Computed values

Task: estimate the TPSS result for Ir4As4TeSe3 (space group R3) (remark: doubtful: it includes the strain energy of another functional's geometry).
Answer: energy of mixing from IrAsTe and IrAsSe in the P213 structure 18.68 meV/atom